Simulation summary

crystal; space group; theory; long-wave birefringence by independent particles; long-wave refractive index by independent particles
Ag2HgSiTe4; I-4, tetragonal; r2SCAN+rVV10 with independent particles and HSE06's gap, at long wavelengths; 0.004; 3.15